Calculated properties

Formula  Symmetry  System  Functional  0–0 transition energy for electron capture starting from charge state +1 [eV]  Lattice reorganization energy λ (e⁻ capture, initial q = +1) [eV]  Average phonon energy ⟨ħω⟩ for electron trapping at a defect of charge +1 [meV]  Photoluminescence peak energy for radiative recombination of a conduction-band electron with the defect in charge state +1 [eV]  Full width at half maximum of the emission band at 300 K for electron capture at charge +1 [eV]
diamond cubic Si  Fd$\bar{3}$m, #227  substitutional H atom  hybrid DFT (HSE06)  0.79  0.17  36  0.62  0.24